Zr4Al3C6 (P6_3/mmc), uniaxially strained by -1% along [11-20] / r²SCAN / length of lattice vector a 3.345 angstrom / c lattice constant 33.10 angstrom / ρ_calc 5.395 g/cm3 / average nearest-neighbour interatomic distance 2.162 angstrom / distance from aluminum to the closest atom in its first coordination shell 1.925 angstrom / distance from aluminum to the furthest atom in its first coordination sphere 2.053 angstrom
La-123 (Pmmm) / GGA-PBEsol / V/N 13.5 Å³/atom